First-principles data

Formula, Case, Theory, Remark, "Solute segregation energy, referenced to a substitutional site in bulk IrAl (negative values favour segregation) [eV]"
W substituting for Ir at the Σ3 (112)[1-10] symmetric tilt grain boundary in CsCl-type IrAl, "substituting on the most compressed Ir site, one solute atom per 0.88 nm²", DFT-r2SCAN, not checked against measurements, 0.28